Relaxed structures from a DFT study of these cases:
- a layer of atomic N on the stepped Rh(211) surface; 5.6 N atoms/nm²
- subsurface interstitial N under the stepped Rh(211) surface
- inward diffusion of N at the stepped Rh(211) surface
- outward diffusion of N at the stepped Rh(211) surface
- the transition state for diffusion of N into the stepped Rh(211) surface

They can include metastable forms, forms that only their symmetry keeps from distorting, and reference structures, such as a clean host or a free molecule. Many lattices were held, and may come from another functional. Learned potentials proposed many of the starting structures, and made any amorphous part.

A slab (4 N and 56 Rh atoms), relaxed in rev-vdW-DF2 with the first 16 atoms held:
60
Lattice="8.5123 0 0 -1.7025 8.3403 0 0 0 23.6" pbc="T T F"
Rh 4.256 1.738 5.5
Rh 5.959 3.823 5.5
Rh -0.851 5.908 5.5
Rh 0.851 7.993 5.5
Rh 6.81 1.39 6.277
Rh 0 3.475 6.277
Rh 1.702 5.56 6.277
Rh 3.405 7.645 6.277
Rh 0.851 1.042 7.054
Rh 2.554 3.128 7.054
Rh 4.256 5.213 7.054
Rh 5.959 7.298 7.054
Rh 3.405 0.695 7.831
Rh 5.107 2.78 7.831
Rh 6.81 4.865 7.831
Rh 0 6.95 7.831
Rh 5.976 0.334 8.573
Rh 7.679 2.418 8.577
Rh 0.868 4.504 8.573
Rh 2.571 6.588 8.577
Rh 1.716 2.073 9.37
Rh 3.419 4.16 9.37
Rh 5.121 6.243 9.37
Rh -1.688 8.33 9.37
Rh 5.964 3.818 10.136
Rh 0.857 7.988 10.136
Rh 4.26 1.735 10.153
Rh -0.848 5.905 10.153
Rh 6.813 1.385 10.882
Rh 0.006 3.474 10.882
Rh 1.705 5.555 10.882
Rh 3.411 7.644 10.882
Rh 0.851 1.043 11.68
Rh 2.55 3.131 11.705
Rh 4.256 5.213 11.68
Rh 5.955 7.301 11.705
Rh 3.4 0.707 12.473
Rh 5.095 2.783 12.473
Rh 6.805 4.877 12.473
Rh -0.012 6.953 12.473
Rh 5.972 0.337 13.164
Rh 7.643 2.447 13.179
Rh 0.865 4.507 13.164
Rh 2.536 6.618 13.179
Rh 1.719 2.057 14.095
Rh 3.436 4.16 14.095
Rh 5.124 6.227 14.095
Rh -1.672 8.33 14.095
Rh 5.964 3.819 14.735
Rh 0.856 7.989 14.735
Rh 4.246 1.746 14.852
Rh -0.861 5.916 14.852
N 0.371 1.435 15.538
Rh 6.863 1.382 15.533
Rh 0.019 3.425 15.533
Rh 1.756 5.552 15.533
N 3.776 5.605 15.538
Rh 3.424 7.595 15.533
N 5.164 0.997 16.326
N 0.056 5.167 16.326

A slab (4 N and 56 Rh atoms), relaxed in rev-vdW-DF2 with the first 16 atoms held:
60
Lattice="8.5123 0 0 -1.7025 8.3403 0 0 0 23.6" pbc="T T F"
Rh 4.256 1.738 5.5
Rh 5.959 3.823 5.5
Rh -0.851 5.908 5.5
Rh 0.851 7.993 5.5
Rh 6.81 1.39 6.277
Rh 0 3.475 6.277
Rh 1.702 5.56 6.277
Rh 3.405 7.645 6.277
Rh 0.851 1.042 7.054
Rh 2.554 3.128 7.054
Rh 4.256 5.213 7.054
Rh 5.959 7.298 7.054
Rh 3.405 0.695 7.831
Rh 5.107 2.78 7.831
Rh 6.81 4.865 7.831
Rh 0 6.95 7.831
Rh 5.975 0.335 8.576
Rh 7.674 2.422 8.583
Rh 0.867 4.504 8.576
Rh 2.571 6.589 8.58
Rh 1.711 2.073 9.358
Rh 3.417 4.162 9.37
Rh 5.118 6.245 9.37
Rh -1.689 8.334 9.358
Rh 5.962 3.82 10.141
Rh 0.854 7.991 10.137
Rh 4.257 1.736 10.155
Rh -0.849 5.907 10.156
Rh 6.811 1.387 10.896
Rh 0.003 3.474 10.896
Rh 1.707 5.555 10.89
Rh 3.411 7.642 10.89
Rh 0.86 1.035 11.67
Rh 2.547 3.117 11.68
Rh 4.252 5.216 11.675
Rh 5.968 7.306 11.681
Rh 3.401 0.706 12.476
Rh 5.107 2.775 12.471
Rh 6.814 4.867 12.471
Rh -0.012 6.952 12.476
Rh 5.98 0.317 13.174
Rh 7.637 2.453 13.183
Rh 0.886 4.503 13.175
Rh 2.537 6.616 13.23
Rh 0.022 0 14.104
Rh 1.707 2.063 14.105
Rh 3.384 4.142 14.071
Rh 5.13 6.282 14.072
Rh 0.874 7.974 14.74
Rh 4.234 1.723 14.828
Rh -0.841 5.932 14.829
Rh 5.873 3.893 14.864
N 4.427 5.072 15.44
Rh 6.834 1.416 15.538
N 0.338 1.462 15.52
Rh -0.02 3.447 15.538
Rh 1.783 5.557 15.579
Rh 3.423 7.571 15.579
N 5.138 0.959 16.306
N 0.09 5.2 16.305

A slab (4 N and 56 Rh atoms), relaxed in rev-vdW-DF2 with the first 16 atoms held:
60
Lattice="8.5123 0 0 -1.7025 8.3403 0 0 0 23.6" pbc="T T F"
Rh 4.256 1.738 5.5
Rh 5.959 3.823 5.5
Rh -0.851 5.908 5.5
Rh 0.851 7.993 5.5
Rh 6.81 1.39 6.277
Rh 0 3.475 6.277
Rh 1.702 5.56 6.277
Rh 3.405 7.645 6.277
Rh 0.851 1.042 7.054
Rh 2.554 3.128 7.054
Rh 4.256 5.213 7.054
Rh 5.959 7.298 7.054
Rh 3.405 0.695 7.831
Rh 5.107 2.78 7.831
Rh 6.81 4.865 7.831
Rh 0 6.95 7.831
Rh 5.977 0.336 8.579
Rh 7.679 2.418 8.582
Rh 0.869 4.504 8.574
Rh 2.572 6.589 8.581
Rh 1.712 2.076 9.374
Rh 3.419 4.164 9.365
Rh 5.119 6.241 9.372
Rh -1.692 8.329 9.369
Rh 4.256 1.728 10.142
Rh 5.959 3.817 10.135
Rh 0.856 7.987 10.14
Rh -0.847 5.909 10.151
Rh 6.81 1.39 10.894
Rh 0.007 3.476 10.89
Rh 1.705 5.556 10.887
Rh 3.411 7.643 10.886
Rh 0.854 1.036 11.671
Rh 2.556 3.117 11.676
Rh 4.253 5.214 11.697
Rh 5.97 7.302 11.695
Rh 6.825 4.861 12.443
Rh 3.404 0.705 12.473
Rh 5.105 2.795 12.474
Rh -0.017 6.938 12.496
Rh 5.971 0.338 13.176
Rh 7.651 2.463 13.185
Rh 0.874 4.511 13.185
Rh 2.544 6.609 13.226
Rh 3.376 4.121 14.005
Rh 5.07 6.3 14.042
Rh 0.037 0.015 14.085
Rh 1.722 2.055 14.085
Rh 0.875 7.973 14.743
Rh 4.233 1.791 14.845
Rh 5.918 3.844 14.808
Rh -0.829 5.909 14.976
N 0.367 1.423 15.536
Rh 6.867 1.417 15.527
Rh 1.878 5.571 15.535
Rh 3.388 7.653 15.546
Rh 0.091 3.422 15.576
N 5.89 5.548 15.592
N 5.167 1.037 16.322
N 0.285 5.123 16.381

A slab (4 N and 56 Rh atoms), relaxed in rev-vdW-DF2 with the first 16 atoms held:
60
Lattice="8.5123 0 0 -1.7025 8.3403 0 0 0 23.6" pbc="T T F"
Rh 4.256 1.738 5.5
Rh 5.959 3.823 5.5
Rh -0.851 5.908 5.5
Rh 0.851 7.993 5.5
Rh 6.81 1.39 6.277
Rh 0 3.475 6.277
Rh 1.702 5.56 6.277
Rh 3.405 7.645 6.277
Rh 0.851 1.042 7.054
Rh 2.554 3.128 7.054
Rh 4.256 5.213 7.054
Rh 5.959 7.298 7.054
Rh 3.405 0.695 7.831
Rh 5.107 2.78 7.831
Rh 6.81 4.865 7.831
Rh 0 6.95 7.831
Rh 5.975 0.333 8.577
Rh 7.678 2.418 8.586
Rh 0.869 4.504 8.577
Rh 2.57 6.589 8.589
Rh 1.716 2.077 9.378
Rh 3.422 4.165 9.362
Rh 5.116 6.24 9.362
Rh -1.692 8.328 9.378
Rh 5.966 3.816 10.125
Rh 0.858 7.987 10.138
Rh 4.26 1.736 10.151
Rh -0.848 5.904 10.151
Rh 6.811 1.385 10.899
Rh 0.005 3.475 10.899
Rh 1.708 5.557 10.897
Rh 3.409 7.641 10.897
Rh 0.85 1.044 11.676
Rh 2.56 3.13 11.684
Rh 4.263 5.207 11.685
Rh 5.957 7.291 11.684
Rh 3.413 0.699 12.466
Rh 5.115 2.78 12.458
Rh 6.811 4.858 12.458
Rh -0.003 6.941 12.466
Rh 5.978 0.323 13.185
Rh 7.646 2.445 13.241
Rh 0.879 4.504 13.185
Rh 2.53 6.622 13.246
Rh 1.731 2.131 14.042
Rh 3.415 4.166 14.045
Rh 5.113 6.246 14.045
Rh 6.771 8.304 14.042
Rh 5.913 3.86 14.713
Rh 4.261 1.79 14.818
Rh -0.901 5.893 14.819
Rh 0.832 8.009 14.81
N 1.03 0.897 15.513
Rh 1.768 5.578 15.52
Rh 3.4 7.578 15.52
Rh 6.859 1.365 15.631
Rh 0.034 3.432 15.63
N 5.134 0.956 16.291
N 0.265 1.521 16.323
N 0.09 5.204 16.29

A slab (4 N and 56 Rh atoms), relaxed in rev-vdW-DF2 with the first 16 atoms held:
60
Lattice="8.5123 0 0 -1.7025 8.3403 0 0 0 23.6" pbc="T T F"
Rh 4.256 1.738 5.5
Rh 5.959 3.823 5.5
Rh -0.851 5.908 5.5
Rh 0.851 7.993 5.5
Rh 6.81 1.39 6.277
Rh 0 3.475 6.277
Rh 1.702 5.56 6.277
Rh 3.405 7.645 6.277
Rh 0.851 1.042 7.054
Rh 2.554 3.128 7.054
Rh 4.256 5.213 7.054
Rh 5.959 7.298 7.054
Rh 3.405 0.695 7.831
Rh 5.107 2.78 7.831
Rh 6.81 4.865 7.831
Rh 0 6.95 7.831
Rh 5.975 0.336 8.579
Rh 7.683 2.42 8.569
Rh 0.868 4.503 8.565
Rh 2.571 6.591 8.58
Rh 1.718 2.072 9.374
Rh 3.418 4.163 9.368
Rh 5.118 6.242 9.37
Rh -1.693 8.329 9.375
Rh 5.966 3.815 10.132
Rh -0.853 5.902 10.15
Rh 0.857 7.989 10.139
Rh 4.263 1.734 10.155
Rh 6.816 1.393 10.879
Rh 0.013 3.468 10.878
Rh 1.706 5.555 10.878
Rh 3.412 7.648 10.884
Rh 0.844 1.04 11.684
Rh 2.553 3.128 11.689
Rh 4.26 5.212 11.681
Rh 5.966 7.305 11.686
Rh 6.828 4.856 12.448
Rh 3.382 0.723 12.475
Rh 5.103 2.781 12.468
Rh -0.003 6.954 12.474
Rh 5.963 0.365 13.247
Rh 7.65 2.444 13.18
Rh 0.881 4.508 13.174
Rh 2.504 6.567 13.244
Rh 3.385 4.126 14.049
Rh 0.05 0.026 14.139
Rh 1.722 2.074 14.107
Rh 5.225 6.188 14.096
N 3.769 7.311 14.516
Rh 5.936 3.848 14.713
Rh -0.831 5.922 14.827
Rh 0.865 8.002 14.758
Rh 4.217 1.85 14.925
N 0.341 1.443 15.547
Rh 0.01 3.436 15.542
Rh 6.827 1.445 15.608
Rh 1.802 5.611 15.613
Rh 3.123 7.87 16.161
N 0.126 5.179 16.301
N 5.151 1.414 16.515

A slab (4 N and 56 Rh atoms), relaxed in rev-vdW-DF2 with the first 16 atoms held:
60
Lattice="8.5123 0 0 -1.7025 8.3403 0 0 0 23.6" pbc="T T F"
Rh 4.256 1.738 5.5
Rh 5.959 3.823 5.5
Rh -0.851 5.908 5.5
Rh 0.851 7.993 5.5
Rh 6.81 1.39 6.277
Rh 0 3.475 6.277
Rh 1.702 5.56 6.277
Rh 3.405 7.645 6.277
Rh 0.851 1.042 7.054
Rh 2.554 3.128 7.054
Rh 4.256 5.213 7.054
Rh 5.959 7.298 7.054
Rh 3.405 0.695 7.831
Rh 5.107 2.78 7.831
Rh 6.81 4.865 7.831
Rh 0 6.95 7.831
Rh 5.976 0.331 8.576
Rh 7.68 2.419 8.583
Rh 0.868 4.504 8.581
Rh 2.572 6.588 8.584
Rh 1.716 2.077 9.369
Rh 3.422 4.163 9.376
Rh 5.118 6.24 9.369
Rh -1.689 8.329 9.373
Rh 4.251 1.725 10.127
Rh 5.97 3.824 10.128
Rh 0.855 7.989 10.136
Rh -0.849 5.9 10.154
Rh 6.816 1.384 10.893
Rh -0.004 3.473 10.901
Rh 1.704 5.559 10.897
Rh 3.412 7.648 10.897
Rh 0.853 1.045 11.674
Rh 2.536 3.123 11.692
Rh 4.249 5.23 11.702
Rh 5.967 7.298 11.681
Rh 5.127 2.742 12.378
Rh 3.408 0.708 12.482
Rh 6.801 4.863 12.5
Rh -0.008 6.958 12.471
Rh 5.983 0.313 13.211
Rh 7.654 2.437 13.218
Rh 0.844 4.52 13.19
Rh 2.542 6.632 13.243
Rh 5.167 6.265 14.011
Rh 1.722 2.036 14.073
Rh 3.242 4.274 14.134
Rh -1.663 8.328 14.076
N 4.68 3.098 14.215
Rh 0.854 7.977 14.747
Rh -0.882 5.968 14.842
Rh 6.124 3.897 15.032
Rh 4.296 1.499 15.136
Rh 6.963 1.304 15.641
N 0.466 1.39 15.569
Rh 0.114 3.376 15.588
Rh 1.668 5.614 15.605
Rh 3.509 7.386 15.597
N -0.013 5.135 16.333
N 5.396 0.67 16.498

A slab (4 N and 56 Rh atoms), relaxed in rev-vdW-DF2 with the first 16 atoms held:
60
Lattice="8.5123 0 0 -1.7025 8.3403 0 0 0 23.6" pbc="T T F"
Rh 4.256 1.738 5.5
Rh 5.959 3.823 5.5
Rh -0.851 5.908 5.5
Rh 0.851 7.993 5.5
Rh 6.81 1.39 6.277
Rh 0 3.475 6.277
Rh 1.702 5.56 6.277
Rh 3.405 7.645 6.277
Rh 0.851 1.042 7.054
Rh 2.554 3.128 7.054
Rh 4.256 5.213 7.054
Rh 5.959 7.298 7.054
Rh 3.405 0.695 7.831
Rh 5.107 2.78 7.831
Rh 6.81 4.865 7.831
Rh 0 6.95 7.831
Rh 5.977 0.336 8.575
Rh 7.677 2.419 8.583
Rh 0.867 4.501 8.575
Rh 2.572 6.588 8.579
Rh 1.713 2.076 9.373
Rh 3.417 4.159 9.366
Rh 5.121 6.246 9.366
Rh -1.691 8.332 9.373
Rh 4.254 1.732 10.14
Rh 5.964 3.818 10.122
Rh -0.846 5.911 10.14
Rh 0.853 7.992 10.142
Rh 6.807 1.392 10.903
Rh -0.003 3.478 10.903
Rh 1.702 5.553 10.891
Rh 3.412 7.647 10.891
Rh 4.228 5.236 11.643
Rh 0.868 1.029 11.677
Rh 2.545 3.108 11.679
Rh 5.976 7.31 11.679
Rh 3.422 0.708 12.483
Rh 5.126 2.762 12.499
Rh 6.831 4.85 12.499
Rh -0.009 6.932 12.483
Rh 5.989 0.306 13.189
Rh 7.689 2.41 13.192
Rh 0.898 4.496 13.189
Rh 2.548 6.607 13.238
N 5.377 4.298 13.823
Rh 1.738 2.054 14.114
Rh 3.394 4.137 14.11
Rh 5.138 6.274 14.11
Rh -1.664 8.312 14.114
Rh 0.884 7.966 14.747
Rh 4.253 1.732 14.872
Rh -0.847 5.911 14.871
N 0.401 1.411 15.512
Rh 5.886 3.882 15.538
Rh 6.878 1.385 15.565
Rh 0.017 3.409 15.565
Rh 1.776 5.56 15.551
Rh 3.42 7.572 15.551
N 5.183 0.95 16.334
N 0.105 5.157 16.333

A slab (4 N and 56 Rh atoms), relaxed in rev-vdW-DF2 with the first 16 atoms held:
60
Lattice="8.5123 0 0 -1.7025 8.3403 0 0 0 23.6" pbc="T T F"
Rh 4.256 1.738 5.5
Rh 5.959 3.823 5.5
Rh -0.851 5.908 5.5
Rh 0.851 7.993 5.5
Rh 6.81 1.39 6.277
Rh 0 3.475 6.277
Rh 1.702 5.56 6.277
Rh 3.405 7.645 6.277
Rh 0.851 1.042 7.054
Rh 2.554 3.128 7.054
Rh 4.256 5.213 7.054
Rh 5.959 7.298 7.054
Rh 3.405 0.695 7.831
Rh 5.107 2.78 7.831
Rh 6.81 4.865 7.831
Rh 0 6.95 7.831
Rh 5.967 0.336 8.591
Rh 7.674 2.422 8.598
Rh 0.864 4.512 8.591
Rh 2.599 6.566 8.577
Rh 1.706 2.097 9.381
Rh 3.422 4.162 9.385
Rh 5.119 6.24 9.385
Rh 6.799 8.334 9.381
Rh 0.921 7.936 9.989
Rh 4.256 1.748 10.171
Rh 5.956 3.825 10.153
Rh -0.862 5.906 10.171
Rh 6.768 1.39 10.913
Rh -0.009 3.516 10.913
Rh 1.722 5.542 10.926
Rh 3.427 7.629 10.926
Rh 0.699 1.167 11.722
Rh 2.566 3.129 11.729
Rh 4.256 5.213 11.738
Rh 5.959 7.285 11.729
N 0.442 8.327 11.751
Rh 5.123 2.806 12.509
Rh 6.788 4.845 12.509
Rh 3.565 0.778 12.684
Rh -0.05 6.777 12.684
Rh 6.033 0.312 13.25
Rh 7.623 2.464 13.274
Rh 0.901 4.451 13.25
Rh 2.584 6.578 13.3
Rh 3.421 4.131 14.109
Rh 5.149 6.247 14.109
Rh 1.734 2.056 14.225
Rh -1.668 8.315 14.225
Rh 5.914 3.858 14.796
Rh 0.886 7.964 14.862
Rh 4.266 1.79 14.981
Rh -0.901 5.887 14.981
N 0.388 1.421 15.608
Rh 6.866 1.389 15.627
Rh 0.012 3.42 15.628
Rh 1.79 5.549 15.594
Rh 3.434 7.561 15.594
N 5.195 0.927 16.405
N 0.131 5.15 16.404

A slab (4 N and 56 Rh atoms), relaxed in rev-vdW-DF2 with the first 16 atoms held:
60
Lattice="8.5123 0 0 -1.7025 8.3403 0 0 0 23.6" pbc="T T F"
Rh 4.256 1.738 5.5
Rh 5.959 3.823 5.5
Rh -0.851 5.908 5.5
Rh 0.851 7.993 5.5
Rh 6.81 1.39 6.277
Rh 0 3.475 6.277
Rh 1.702 5.56 6.277
Rh 3.405 7.645 6.277
Rh 0.851 1.042 7.054
Rh 2.554 3.128 7.054
Rh 4.256 5.213 7.054
Rh 5.959 7.298 7.054
Rh 3.405 0.695 7.831
Rh 5.107 2.78 7.831
Rh 6.81 4.865 7.831
Rh 0 6.95 7.831
Rh 5.95 0.335 8.59
Rh 7.663 2.431 8.6
Rh 0.862 4.529 8.591
Rh 2.593 6.571 8.587
Rh 1.764 2.214 9.321
Rh 6.696 8.254 9.321
Rh 3.442 4.173 9.399
Rh 5.112 6.218 9.399
Rh 4.289 1.742 10.194
Rh 5.973 3.811 10.166
Rh -0.849 5.875 10.194
Rh 0.988 7.881 10.191
N 1.231 0.732 10.338
Rh 1.727 5.516 10.942
Rh 3.453 7.63 10.942
Rh 6.817 1.383 10.957
Rh 0.008 3.47 10.957
Rh 2.576 3.11 11.765
Rh 4.264 5.206 11.756
Rh 5.98 7.279 11.765
Rh 0.806 1.08 12.105
Rh 5.108 2.783 12.524
Rh 6.807 4.864 12.524
Rh 3.436 0.704 12.56
Rh -0.003 6.918 12.56
Rh 5.994 0.319 13.251
Rh 7.59 2.491 13.323
Rh 0.886 4.489 13.251
Rh 2.573 6.587 13.287
Rh 3.405 4.139 14.124
Rh 5.138 6.262 14.124
Rh 1.718 2.083 14.348
Rh -1.697 8.326 14.348
Rh 5.894 3.876 14.8
Rh 0.887 7.964 14.795
Rh 4.241 1.777 14.907
Rh -0.893 5.915 14.907
Rh 1.774 5.567 15.59
Rh 3.413 7.574 15.59
Rh 6.815 1.425 15.671
N 0.322 1.475 15.724
Rh -0.033 3.463 15.671
N 5.113 0.948 16.382
N 0.094 5.226 16.382

A slab (4 N and 56 Rh atoms), relaxed in rev-vdW-DF2 with the first 16 atoms held:
60
Lattice="8.5123 0 0 -1.7025 8.3403 0 0 0 23.6" pbc="T T F"
Rh 4.256 1.738 5.5
Rh 5.959 3.823 5.5
Rh -0.851 5.908 5.5
Rh 0.851 7.993 5.5
Rh 6.81 1.39 6.277
Rh 0 3.475 6.277
Rh 1.702 5.56 6.277
Rh 3.405 7.645 6.277
Rh 0.851 1.042 7.054
Rh 2.554 3.128 7.054
Rh 4.256 5.213 7.054
Rh 5.959 7.298 7.054
Rh 3.405 0.695 7.831
Rh 5.107 2.78 7.831
Rh 6.81 4.865 7.831
Rh 0 6.95 7.831
Rh 5.98 0.341 8.578
Rh 7.681 2.417 8.586
Rh 0.862 4.498 8.578
Rh 2.583 6.579 8.551
Rh 1.714 2.086 9.388
Rh 3.429 4.164 9.375
Rh 5.118 6.233 9.375
Rh 6.811 8.329 9.388
Rh 4.276 1.766 10.146
Rh 5.97 3.814 10.138
Rh -0.875 5.882 10.146
Rh 0.815 8.022 10.09
Rh 6.813 1.392 10.915
Rh -0.001 3.471 10.915
Rh 1.712 5.476 10.888
Rh 3.49 7.653 10.888
Rh 0.826 1.063 11.712
Rh 2.559 3.123 11.718
Rh 4.298 5.179 11.726
N 1.699 7.3 11.73
Rh 5.964 7.293 11.718
Rh 5.122 2.774 12.499
Rh 6.819 4.852 12.499
Rh 3.404 0.79 12.56
Rh -0.094 6.932 12.56
Rh 6.014 0.327 13.242
Rh 7.65 2.442 13.237
Rh 0.882 4.467 13.242
Rh 2.643 6.53 13.359
Rh 3.426 4.119 14.099
Rh 5.161 6.245 14.099
Rh 1.725 2.052 14.174
Rh -1.666 8.325 14.174
Rh 5.932 3.844 14.762
Rh 0.883 7.967 14.841
Rh 4.271 1.759 14.901
Rh -0.869 5.888 14.901
N 0.386 1.422 15.596
Rh 6.869 1.392 15.602
Rh 0.01 3.417 15.602
Rh 1.791 5.54 15.607
Rh 3.443 7.563 15.606
N 5.18 0.949 16.371
N 0.106 5.16 16.37

A slab (4 N and 56 Rh atoms), relaxed in rev-vdW-DF2 with the first 16 atoms held:
60
Lattice="8.5123 0 0 -1.7025 8.3403 0 0 0 23.6" pbc="T T F"
Rh 4.256 1.738 5.5
Rh 5.959 3.823 5.5
Rh -0.851 5.908 5.5
Rh 0.851 7.993 5.5
Rh 6.81 1.39 6.277
Rh 0 3.475 6.277
Rh 1.702 5.56 6.277
Rh 3.405 7.645 6.277
Rh 0.851 1.042 7.054
Rh 2.554 3.128 7.054
Rh 4.256 5.213 7.054
Rh 5.959 7.298 7.054
Rh 3.405 0.695 7.831
Rh 5.107 2.78 7.831
Rh 6.81 4.865 7.831
Rh 0 6.95 7.831
Rh 5.973 0.333 8.576
Rh 7.68 2.419 8.578
Rh 0.869 4.5 8.574
Rh 2.565 6.587 8.582
Rh 1.716 2.072 9.38
Rh 3.417 4.158 9.367
Rh 5.11 6.232 9.363
Rh -1.693 8.324 9.371
Rh 5.959 3.809 10.126
Rh -0.858 5.896 10.136
Rh 4.263 1.735 10.154
Rh 0.86 7.992 10.155
Rh 6.806 1.387 10.883
Rh -0.002 3.477 10.888
Rh 1.702 5.553 10.884
Rh 3.413 7.635 10.87
Rh 0.836 1.042 11.672
Rh 2.553 3.11 11.692
Rh 4.255 5.203 11.699
Rh 5.954 7.288 11.677
Rh 5.104 2.783 12.468
Rh 6.8 4.87 12.465
Rh -0.036 6.923 12.458
Rh 3.388 0.692 12.552
Rh 6.008 0.33 13.152
Rh 7.63 2.464 13.2
Rh 0.865 4.503 13.187
Rh 2.528 6.564 13.219
Rh 6.78 8.328 14.02
Rh 1.688 2.121 14.067
Rh 3.399 4.174 14.054
Rh 5.12 6.257 14.055
N 1.807 8.073 14.301
Rh 5.924 3.856 14.736
Rh -0.895 5.919 14.829
Rh 4.258 1.854 14.929
N 0.52 1.295 15.544
Rh 3.312 7.72 15.539
Rh 0.398 8.213 15.528
Rh 6.924 1.382 15.56
Rh 0.027 3.41 15.585
Rh 1.726 5.598 15.559
N 0.053 5.147 16.297
N 5.275 1.117 16.392

A slab (4 N and 56 Rh atoms), relaxed in rev-vdW-DF2 with the first 16 atoms held:
60
Lattice="8.5123 0 0 -1.7025 8.3403 0 0 0 23.6" pbc="T T F"
Rh 4.256 1.738 5.5
Rh 5.959 3.823 5.5
Rh -0.851 5.908 5.5
Rh 0.851 7.993 5.5
Rh 6.81 1.39 6.277
Rh 0 3.475 6.277
Rh 1.702 5.56 6.277
Rh 3.405 7.645 6.277
Rh 0.851 1.042 7.054
Rh 2.554 3.128 7.054
Rh 4.256 5.213 7.054
Rh 5.959 7.298 7.054
Rh 3.405 0.695 7.831
Rh 5.107 2.78 7.831
Rh 6.81 4.865 7.831
Rh 0 6.95 7.831
Rh 5.973 0.334 8.572
Rh 7.679 2.422 8.58
Rh 0.871 4.505 8.572
Rh 2.567 6.59 8.594
Rh 1.717 2.075 9.376
Rh 3.418 4.157 9.366
Rh 5.114 6.236 9.357
Rh -1.693 8.331 9.372
Rh 5.959 3.816 10.137
Rh -0.845 5.899 10.149
Rh 0.851 7.989 10.148
Rh 4.255 1.731 10.152
Rh 6.808 1.388 10.885
Rh 0.006 3.476 10.891
Rh 1.705 5.547 10.898
Rh 3.405 7.642 10.887
Rh 0.847 1.048 11.677
Rh 2.552 3.119 11.7
Rh 4.26 5.204 11.693
Rh 5.956 7.284 11.662
Rh 3.405 0.699 12.491
Rh 5.092 2.772 12.451
Rh 6.819 4.885 12.46
Rh 0.013 6.934 12.47
Rh 5.984 0.335 13.169
Rh 7.665 2.41 13.219
Rh 0.889 4.496 13.212
Rh 2.557 6.615 13.221
Rh 5.121 6.27 14.032
Rh 6.795 8.285 14.022
Rh 3.395 4.146 14.056
Rh 1.698 2.121 14.168
Rh 5.887 3.868 14.727
Rh 4.328 1.779 14.831
Rh -0.852 5.896 14.838
Rh 0.806 8.069 14.859
N 7.292 2.61 15.128
N 0.981 0.821 15.462
Rh 1.868 5.679 15.52
Rh 3.479 7.657 15.49
Rh 0.224 3.561 15.891
Rh 7.312 0.979 16.098
N 5.401 1.027 16.237
N 0.214 5.393 16.344

A slab (4 N and 56 Rh atoms), relaxed in rev-vdW-DF2 with the first 16 atoms held:
60
Lattice="8.5123 0 0 -1.7025 8.3403 0 0 0 23.6" pbc="T T F"
Rh 4.256 1.738 5.5
Rh 5.959 3.823 5.5
Rh -0.851 5.908 5.5
Rh 0.851 7.993 5.5
Rh 6.81 1.39 6.277
Rh 0 3.475 6.277
Rh 1.702 5.56 6.277
Rh 3.405 7.645 6.277
Rh 0.851 1.042 7.054
Rh 2.554 3.128 7.054
Rh 4.256 5.213 7.054
Rh 5.959 7.298 7.054
Rh 3.405 0.695 7.831
Rh 5.107 2.78 7.831
Rh 6.81 4.865 7.831
Rh 0 6.95 7.831
Rh 5.975 0.336 8.57
Rh 7.68 2.417 8.585
Rh 0.866 4.504 8.57
Rh 2.569 6.59 8.575
Rh 1.719 2.077 9.371
Rh 3.425 4.161 9.36
Rh 5.121 6.238 9.36
Rh -1.691 8.325 9.371
Rh 5.968 3.815 10.136
Rh 4.26 1.733 10.155
Rh -0.846 5.905 10.155
Rh 0.858 7.987 10.157
Rh 6.803 1.386 10.886
Rh 0.003 3.482 10.886
Rh 1.705 5.559 10.872
Rh 3.406 7.643 10.872
Rh 0.846 1.047 11.656
Rh 2.553 3.136 11.674
Rh 4.266 5.205 11.688
Rh 5.951 7.296 11.674
Rh 3.392 0.704 12.516
Rh 5.095 2.774 12.476
Rh 6.813 4.878 12.476
Rh -0.011 6.961 12.516
Rh 2.585 6.577 13.136
Rh 5.962 0.319 13.18
Rh 7.629 2.459 13.186
Rh 0.88 4.52 13.18
Rh 1.714 2.137 14.004
Rh 6.762 8.319 14.004
Rh 3.411 4.136 14.057
Rh 5.143 6.256 14.057
Rh 5.929 3.847 14.727
Rh 4.295 1.772 14.889
Rh -0.877 5.864 14.888
N 2.003 7.053 14.902
Rh 0.567 8.225 15.084
N 0.567 1.275 15.467
Rh 6.946 1.387 15.542
Rh 0.031 3.343 15.542
Rh 1.735 5.412 15.759
Rh 3.557 7.643 15.76
N 5.301 1.116 16.379
N -0.033 5.009 16.378

A slab (4 N and 56 Rh atoms), relaxed in rev-vdW-DF2 with the first 16 atoms held:
60
Lattice="8.5123 0 0 -1.7025 8.3403 0 0 0 23.6" pbc="T T F"
Rh 4.256 1.738 5.5
Rh 5.959 3.823 5.5
Rh -0.851 5.908 5.5
Rh 0.851 7.993 5.5
Rh 6.81 1.39 6.277
Rh 0 3.475 6.277
Rh 1.702 5.56 6.277
Rh 3.405 7.645 6.277
Rh 0.851 1.042 7.054
Rh 2.554 3.128 7.054
Rh 4.256 5.213 7.054
Rh 5.959 7.298 7.054
Rh 3.405 0.695 7.831
Rh 5.107 2.78 7.831
Rh 6.81 4.865 7.831
Rh 0 6.95 7.831
Rh 5.975 0.333 8.579
Rh 7.681 2.416 8.576
Rh 0.868 4.505 8.579
Rh 2.569 6.591 8.58
Rh 1.719 2.077 9.376
Rh 3.422 4.166 9.358
Rh 5.115 6.24 9.358
Rh -1.691 8.326 9.376
Rh 5.959 3.823 10.132
Rh 4.26 1.736 10.153
Rh -0.849 5.904 10.153
Rh 0.858 7.987 10.153
Rh 6.813 1.39 10.887
Rh 0.001 3.472 10.887
Rh 1.704 5.561 10.889
Rh 3.405 7.644 10.889
Rh 0.851 1.043 11.658
Rh 2.559 3.131 11.675
Rh 4.254 5.214 11.69
Rh 5.956 7.292 11.675
Rh 3.406 0.686 12.501
Rh 5.109 2.779 12.458
Rh 6.811 4.864 12.458
Rh 0.009 6.951 12.501
Rh 5.964 0.313 13.187
Rh 7.645 2.445 13.209
Rh 0.886 4.52 13.187
Rh 2.554 6.603 13.212
Rh 1.735 2.115 14.018
Rh 3.406 4.179 14.043
Rh 5.099 6.253 14.043
Rh 6.787 8.303 14.018
Rh 5.95 3.83 14.732
Rh 4.274 1.817 14.805
Rh -0.926 5.875 14.805
Rh 0.667 8.144 15.138
N 0.735 1.137 15.428
Rh 6.974 1.345 15.584
Rh 0.076 3.323 15.585
Rh 1.679 5.552 15.559
Rh 3.409 7.67 15.559
N 5.268 1.158 16.261
N -0.081 5.032 16.261
N 1.751 7.258 16.398
